First-principles data

Task: estimate the DD-r²SCAN result for O on C's site next to a vacancy of C in 3C-SiC (F-43m) (in its lowest form at each charge) (remark: not checked against measurements).
Answer: relaxation volume ΔV_rel of the +2 charge state, Fermi energy at the valence band edge -1.9 Å³, relaxation volume for q = +2, EF at the CBM -2.5 Å³, lower bound over defect orientations of the formation energy change per unit tensile biaxial strain in the (001) plane, charge +2, Fermi level at VBM 15 meV/%, largest (most positive) strain derivative of the formation energy among defect orientations, (001) biaxial tension, charge state +2, Fermi level at the valence band maximum 81 meV/%, strain derivative of the defect formation energy for uniaxial stress along [110] (tensile strain positive), charge state +2, EF at the VBM, minimum over defect orientations -134 meV/% and formation energy change per unit tensile strain under [110] uniaxial stress, highest value over orientations, q = +2, EF at the valence band maximum 150 meV/%

Q: What does r²SCAN+rVV10 give for a 2-atom Rh cluster on TiN(111) terminated by a complete O layer at the positions of the next N layer (remark: an idealized termination; this method missed its lab check; reactions weren't searched for, so a lower one may exist)?
A: The ΔE (surface-bond-breaking vs lowest-energy intact configuration) is -0.65 eV.

Q: What does r²SCAN+rVV10 give for a free-standing (0001) film of 6 cation layers cut from wurtzite (P63mc) AlN (2×2 cell, with 3 × (OH⁻ added on the positive face and H⁺ added on the negative face) per 33 Å² cell) (remark: not checked against measurements)?
A: The d_1,2 (cation layers numbered from the P+ surface) is 2.698 Å, the d_2,3 (cation layers numbered from the P+ surface) is 2.490 Å, the d_3,4 (cation layers numbered from the P+ surface) is 2.495 Å, the d_4,5 (cation layers numbered from the P+ surface) is 2.496 Å and the d_5,6 (cation layers numbered from the P+ surface) is 2.499 Å.

Q: What does PBE0-D3(BJ)//ωB97X-D3(BJ) give for the gas-phase dissociation SnH(SiH3) → Sn(SiH3) + H (remark: not checked against measurements)?
A: The bond dissociation energy (BDE) at 0 K is 2.46 eV.

Task: estimate the PBEsol + Boltzmann transport with a constant mean free path result for La2Pd2In (P4/mbm) (r2SCAN structure) (remark: not checked against measurements).
Answer: relative resistivity change in a transverse magnetic field (orbital effect, averaged over three axes, B times mean free path of 100 T nm) 3.9 %, relative resistivity change in a transverse magnetic field (orbital effect, averaged over three axes, B times mean free path of 1000 T nm) 78 %, ordinary (orbital) longitudinal magnetoresistance averaged over three axes at a field–mean-free-path product of 100 T nm 1.8 % and ordinary (orbital) longitudinal magnetoresistance averaged over three axes at a field–mean-free-path product of 1000 T nm 28 %

Task: estimate the r²SCAN on HSE06 geometries result for the V_{O}-V_{Hf} complex in ferroelectric orthorhombic hafnia (charge -3, spin 1/2, on the O site with 3 Hf at a mean 2.10 Å, about C1 symmetry, nucleus: Hf with 6 O at 2.01 to 2.24 Å, 3.5 Å from the atom with the most spin) (remark: the electron may be partly the host's own).
Answer: local spin population from Voronoi analysis 0.251 electrons

Q: What does HSE06 on r²SCAN geometries give for a Zn atom (bonded to 4 O; to 5 O without the defect; 3.43 Å from the defect) at interstitial H (charge -1; as a hydroxyl; nearest metals In at 2.2 Å, Zn at 2.4 Å, Zn at 2.5 Å, In at 2.5 Å and In at 2.9 Å) in a-In–Ga–Zn–O with cation ratio In:Ga:Zn = 5:1:6 (remark: such values missed their lab check; a learned potential made the glass; metals trap two of the electrons, and in HSE06 such forms are almost never as stable as charge +1; includes a lasting rearrangement of the glass)?
A: The ⁶⁷Zn quadrupole coupling constant (C_Q) is -17.2 MHz.

Task: estimate the ωB97M-V/SMD//B3LYP-D4 result for the aqueous cleavage of the Mo-O bond of MoO2(OH)-OMoO2OH (a cluster model of MoO3) by F⁻ (3 further explicit waters, etchant at 1 mol/L, a path on which the metal first binds the new group) (remark: this method missed its lab check; the vibrations don't confirm a saddle; includes the metal's uptake of water; the metal may hold too few waters; forms with a further bridge, which can be much lower, were left out).
Answer: Gibbs free energy of TS2 (Mo–O bond cleavage) relative to the separated reactants at 25 °C -2.3 kJ/mol

Q: What does RPBE give for B at the Σ3 (110) twist grain boundary in bcc Mo (1.19 solute atoms per nm²) (remark: the same calculation in r2SCAN missed its lab check)?
A: The solute segregation energy from its most stable site in bulk Mo to the most favourable segregation site (negative for exothermic segregation) is -1.17 eV.

Task: estimate the r²SCAN+rVV10 result for rutile-phase TiO2 containing 2 La and 1 Mo in place of Ti atoms per 8 formula units (lowest arrangement found, stress-free, space group P1) (remark: not checked against measurements; the rutile cell is partly reconstructed).
Answer: VBM O fraction 0.96, fractional contribution of molybdenum to the conduction band edge 0.57, fractional contribution of oxygen to the conduction band edge 0.22 and fractional contribution of titanium to the conduction band edge 0.20

Task: estimate the HSE06 on r²SCAN geometries result for an In atom (bonded to 5 O; to 6 O without the defect; 2.47 Å from the defect) at an O vacancy holding one H (charge +1; as H on metal; the missing O was bonded to 2 In, 1 Ga and 1 Zn; nearest metals Ga at 1.9 Å, In at 2.4 Å, In at 2.5 Å, Zn at 2.6 Å and In at 3.4 Å) in amorphous In-Ga-Zn oxide (In:Ga:Zn = 3:1:1) (remark: such values missed their lab check, which had only other elements; a learned potential made the glass).
Answer: ¹¹⁵In NQCC (C_Q) 146 MHz

Q: What does rev-vdW-DF2 give for the reaction Ni(Me-amd)2* → Ni(CH3NC(CH2)NCH3)(Me-amd)* + H* on Si-terminated NiSi2(111) (Me-amd: N,N'-dimethylacetamidinate) (remark: this method missed its lab check)?
A: The intrinsic activation energy of the surface step, from the adsorbed reactant is 0.96 eV and the Ea,app (from the gas-phase reactant) is -3.01 eV.

Task: estimate the ωB97X-D3(BJ) result for gaseous SbOBr2⁺ (singlet, rearranged, cation of: dibromooxoantimony).
Answer: harmonic normal-mode frequency no. 1 of 6 counted from the lowest 67 cm⁻¹, harmonic normal-mode frequency no. 2 of 6 counted from the lowest 169 cm⁻¹, harmonic normal-mode frequency no. 3 of 6 counted from the lowest 185 cm⁻¹, harmonic normal-mode frequency no. 4 of 6 counted from the lowest 318 cm⁻¹, harmonic normal-mode frequency no. 5 of 6 counted from the lowest 588 cm⁻¹ and harmonic normal-mode frequency no. 6 of 6 counted from the lowest 665 cm⁻¹

Task: estimate the PBEsol ΔSCF on HSE06 geometries result for a Si atom (bonded to 4 O at 1.60 to 1.62 Å; 6.0 Å into the amorphous SiO2 from the interface) in a stack of SiO2 on Si(001) under 1.5% biaxial tension (remark: atoms' shifts narrowly missed their lab check; one small model of the interface; the frozen core made Si's shifts 12% too large in test molecules; includes this model's interface dipole).
Answer: Si 2p BE shift (reference: mean Si⁰ peak position inside the Si layer) 3.80 eV, initial-state component of the Si 2p chemical shift from the mean peak position inside the silicon 1.35 eV and screening contribution to the Si 2p binding energy shift relative to the average in the interior of the Si layer 2.45 eV

Task: estimate the rev-vdW-DF2 result for CH2C(C)O* → CH2CO* + C* on Ru(10-15) (remark: not checked against measurements).
Answer: energy of reaction with all species adsorbed separately 0.56 eV

Q: What does HSE06-D3(BJ)//r²SCAN+rVV10 give for bis(cyclopentadienyl)dihydridomolybdenum adsorbed on a full inhibitor layer of acetic acid (bound by AcOH + OH* → C2H3O2* + H2O; 5.4 per nm²), less one molecule per cell, on amorphous Al2O3 with 7.2 OH/nm² (1.11 nm² cell) (remark: not checked against measurements; one patch of a glass that a learned potential made; the reference layer relaxed to a lower form; the slab has a lower form)?
A: The molecular adsorption energy (negative if bound) is -0.86 eV.

Q: What does LAK give for CaCu5-type Cu5Y (remark: not checked against measurements)?
A: The resistivity–mean free path product for transport along a, constant-λ approximation is 13.4 ×10⁻¹⁶ Ω m², the c-axis ρ₀λ figure of merit in the constant-mean-free-path approximation is 6.12 ×10⁻¹⁶ Ω m² and the direction-averaged ρ₀λ product (constant mean free path approximation) is 9.60 ×10⁻¹⁶ Ω m².

Task: estimate the B3LYP-D4/C-PCM result for Si-N bond breaking by H2O (aqueous, Si3N4 cluster model Si(OH)3-NHSi(OH)3) (3 further explicit waters, in pure water, associative path) (remark: this method missed its lab check; ωB97M-V's Si-N barriers are far below those from measured etch rates).
Answer: Gibbs energy change at 25 °C on going from the structure at the foot of the ωB97M-V barrier to the one at its top 72.0 kJ/mol

Q: What does rev-vdW-DF2 give for Al(CH3)2BrCl_ads → Al(CH3)2Br_ads + Cl_ads on aluminum-terminated Al3Ti(110) (remark: this method puts whole depositions too far uphill; an adsorbate has partly split)?
A: The energy of reaction with all species adsorbed separately is 0.05 eV.

Q: What does ωB97M-V//r²SCAN+rVV10 give for the reaction H(g) + H* → H2(g) (abstraction by a radical) at a surface Si atom on hydrogen-terminated Si(001)-2×1 surface, in-plane strain −1.5% (positive = tensile) (2.29 nm² cell) (remark: not checked against measurements)?
A: The energy change on going from the separated reactants to the separated products is -0.98 eV, the energy of the adsorbed products relative to the separated reactants, before desorption is -1.01 eV and the desorption energy of the gaseous product is 0.03 eV.

Task: estimate the r2SCAN result for the Σ3 (111)[1-10] symmetric tilt CSL boundary in CsCl-type NiAl with Ni substituted by Al (most stable site, one antisite atom per 0.57 nm²).
Answer: distance from the Al antisite atom to the nearest Ni atom 2.25 Å, shortest Al-Al bond length at the antisite atom 2.56 Å and Voronoi cell volume of the Al antisite atom 13.2 Å³

Task: estimate the scalar-relativistic LDA result for an isolated neutral Sc–In atom pair (lowest electronic state found, head-on collision, by centre-of-mass energy) (remark: not checked against measurements).
Answer: distance of closest approach r0 at E = 1 eV 2.051 Å, distance of closest approach r0 at E = 3 eV 1.907 Å, distance of closest approach r0 at E = 10 eV 1.666 Å, distance of closest approach r0 at E = 30 eV 1.402 Å, distance of closest approach r0 at E = 100 eV 1.095 Å and distance of closest approach r0 at E = 300 eV 0.832 Å

Q: What does r2SCAN give for an O atom (bonded to 3 In; 3.52 Å from the defect) at an O vacancy (charge 0; the missing O was bonded to 3 In; nearest metals In at 1.5 Å, In at 1.9 Å, In at 2.9 Å, In at 3.5 Å and In at 3.7 Å) in a-In–Ga–Zn–O with cation ratio In:Ga:Zn = 4:1:1 (remark: not checked against measurements; a learned potential made the glass; the structure isn't a minimum in HSE06; with the core hole its sign may differ)?
A: The initial-state oxygen 1s core-electron binding energy minus its mean value in the film without defects is -0.46 eV and the ΔEB(O 1s, initial state) with respect to the same site in the defect-free cell is -0.06 eV.

Q: What does r²SCAN+rVV10 give for In-doped m-ZrO2 (P21/c), 6.25 cat% In, with 1.56% compensating O vacancies (clamped to the polar phase's (001) plane at -2% biaxial strain, in its own lowest orientation, one quasi-random Zr30In2O63 cell) (remark: not checked against measurements)?
A: The shortest lattice parameter of the pseudocubic cell is 4.968 Å, the intermediate pseudocubic lattice parameter is 5.164 Å and the longest pseudocubic lattice parameter is 5.378 Å.

Task: estimate the RPBE ΔSCF on r²SCAN+rVV10 geometries result for a surface Al atom (bonded to 6 Ru and 4 Al, and to F of the adsorbate; level with the adsorbate-free surface's top heavy atom) beside intact adsorbed BF3 on clean RuAl(110) (coverage 1.00 per nm²) (remark: its lab check passed, but had no case like this; its calibration, in a metal, may not carry over).
Answer: binding energy of the Al 2p3/2 photoemission line (zero at the Fermi level, calibrated using one measured line) 72.38 eV

Task: estimate the PBEsol + Boltzmann transport with a constant mean free path result for Mn5Si3-type Y5Si3 (r2SCAN structure) (remark: the same calculation in r2SCAN missed its lab check).
Answer: 1/(e·abs(mean RH)) at 295 K 0.411 ×10²² cm⁻³ and μH(295 K) per nm of mean free path 3.89 cm2/V·s

Task: estimate the r²SCAN+rVV10 result for the reaction In(CH3)3(g) → In(CH3)2* + CH3* (dissociative adsorption; In(CH3)2 goes to the As atom and CH3 to the Ga atom) at two bonded surface atoms (bare Ga and bare As) on clean cation-polar (A) GaAs(111)-2×2 surface (1.66 nm² cell).
Answer: In-As bond length of the newly formed bond in the product 2.69 Å and C-Ga bond length of the newly formed bond in the product 1.98 Å

Q: What does r²SCAN+rVV10 give for hydroxylated wurtzite ZnO(0001), with 5.6 bridging OH per nm², after adsorbing 0.9 HF per nm² (1.08 nm² cell) (remark: a rebuilt layer, which a real surface needn't reach; the polar slab has an unscreened field)?
A: The mean QTAIM (Bader) atomic charge in the starting surface, surface Zn subsequently bonded to 1 added F is 1.32 e, the post-modification mean Bader charge of surface Zn bound to 1 added F is 1.34 e, the average initial length of the Zn–O back bonds left unbroken by the modification, for surface Zn atoms that bond to 1 added F is 2.026 Å and the mean Zn–O back-bond length after modification, intact back bonds of surface Zn bonded to 1 added F is 2.020 Å.

Task: estimate the r²SCAN+rVV10 result for a loss peak (mostly the O-H stretch of hydrogen-bonded OH bonded to Si; the higher in wavenumber of 2 such) in the infrared difference spectrum (after less before, reacting groups only, field normal to the surface, 20 cm-1 line width) of the step O-H* + O-SiMe2(NMe2)* → (O)2SiMe2* + HNMe2 (earlier: SiMe2(NMe2)2 binds at O-H and loses NMe2 as HNMe2) on amorphous SiO2 with 4.1 OH/nm² (1.5 nm² cell) (remark: such values missed their lab check in r2SCAN+rVV10; one small patch, and a learned potential made the glass; the product may have lower forms).
Answer: harmonic vibrational wavenumber ν̃ 3674 cm⁻¹

Task: estimate the r2SCAN result for the H_{i}-F_{i} complex in wurtzite gallium nitride (P63mc, no. 186) (charge 0, Cs symmetry, atom: the defect's F, with 1 H, 3 Ga and 5 N as neighbours).
Answer: Einstein frequency along the stiffest axis (all other atoms fixed) 463 cm⁻¹, single-atom vibrational frequency along the axis of intermediate stiffness with all other atoms frozen 390 cm⁻¹ and single-atom vibrational frequency in the softest direction with all other atoms frozen 372 cm⁻¹

Task: estimate the r²SCAN+rVV10 result for an unsupported MgO(110) film (NaCl structure, Fm-3m, 3 cation layers) (bare) (remark: not checked against measurements; the k-mesh can miss a band edge).
Answer: χ (bulk CBM, two-surface average) -0.84 eV

Task: estimate the RPBE result for ScGe2 (scandium digermanide) (Cmcm, no. 63) (remark: not checked against measurements).
Answer: resistivity–mean free path product for transport along a, constant-λ approximation 13.7 ×10⁻¹⁶ Ω m², ρ₀λ product along b (constant mean free path approximation) 17.9 ×10⁻¹⁶ Ω m², c-axis ρ₀λ figure of merit in the constant-mean-free-path approximation 9.74 ×10⁻¹⁶ Ω m² and direction-averaged ρ₀λ product (constant mean free path approximation) 13.0 ×10⁻¹⁶ Ω m²